Computed values

gas-phase reaction RhCl(PF3)2 + H2 → RhH(PF3)2 + HCl / transition-state theory on PBE0-D3(BJ)//ωB97M-V (remark: not checked against measurements; the saddle lies below the separated products; oxidative addition wasn't searched) / log10 of the rate per molecule in s⁻¹ at a co-reactant partial pressure of 100 Pa and 200 °C: -0.6 / log10 of the rate per molecule in s⁻¹ at a co-reactant partial pressure of 100 Pa and 300 °C: 1.0 / log10 of the rate per molecule in s⁻¹ at a co-reactant partial pressure of 100 Pa and 400 °C: 2.1
gas-phase reaction NiI2 + SiH4 → NiHI + SiH3I / transition-state theory on CCSD(T)//PBE0-D3(BJ) (remark: not checked against measurements; the saddle lies below the separated products; the program warned about an electronic state; a large T1 diagnostic; oxidative addition wasn't searched) / log10 of the rate per molecule in s⁻¹ at a co-reactant partial pressure of 100 Pa and 200 °C: -4.8 / log10 of the rate per molecule in s⁻¹ at a co-reactant partial pressure of 100 Pa and 300 °C: -3.2 / log10 of the rate per molecule in s⁻¹ at a co-reactant partial pressure of 100 Pa and 400 °C: -2.0
gas-phase reaction Mg(Me-amd)2 + H2O → Mg(OH)(Me-amd) + HMe-amd, Me-amd: N,N'-dimethylacetamidinato / transition-state theory on ωB97M(2)//PBE0-D3(BJ) (remark: not checked against measurements; the saddle lies below the separated products; the reactants first form a complex; the barrier from the reactants' complex may be much higher) / log10 of the rate per molecule in s⁻¹ at a co-reactant partial pressure of 100 Pa and 200 °C: 4.4 / log10 of the rate per molecule in s⁻¹ at a co-reactant partial pressure of 100 Pa and 300 °C: 5.4 / log10 of the rate per molecule in s⁻¹ at a co-reactant partial pressure of 100 Pa and 400 °C: 5.6
the gas-phase reaction Mo(thd)3 + NH3 → Mo(NH2)(thd)2 + Hthd, thd: 2,2,6,6-tetramethyl-3,5-heptanedionato / transition-state theory on ωB97M(2)//ωB97M-V (remark: not checked against measurements; a lower saddle may have been missed; the barrier from the reactants' complex may be much higher) / log10 of the rate per molecule in s⁻¹ at a co-reactant partial pressure of 100 Pa and 200 °C: -20.7 / log10 of the rate per molecule in s⁻¹ at a co-reactant partial pressure of 100 Pa and 300 °C: -17.0 / log10 of the rate per molecule in s⁻¹ at a co-reactant partial pressure of 100 Pa and 400 °C: -14.3
gas-phase reaction Ir(iPr-amd)3 + H2O → Ir(OH)(iPr-amd)2 + HiPr-amd, iPr-amd: N,N'-diisopropylacetamidinato / transition-state theory on PBE0-D3(BJ) (remark: not checked against measurements; the saddle lies below the separated products; the barrier from the reactants' complex may be much higher) / log10 of the rate per molecule in s⁻¹ at a co-reactant partial pressure of 100 Pa and 200 °C: -7.0 / log10 of the rate per molecule in s⁻¹ at a co-reactant partial pressure of 100 Pa and 300 °C: -5.3 / log10 of the rate per molecule in s⁻¹ at a co-reactant partial pressure of 100 Pa and 400 °C: -4.0
gas-phase reaction Rh(OAc)3 + H2 → RhH(OAc)2 + AcOH / transition-state theory on ωB97M(2)//PBE0-D3(BJ) (remark: not checked against measurements; oxidative addition wasn't searched) / log10 of the rate per molecule in s⁻¹ at a co-reactant partial pressure of 100 Pa and 200 °C: -3.1 / log10 of the rate per molecule in s⁻¹ at a co-reactant partial pressure of 100 Pa and 300 °C: -1.5 / log10 of the rate per molecule in s⁻¹ at a co-reactant partial pressure of 100 Pa and 400 °C: -0.5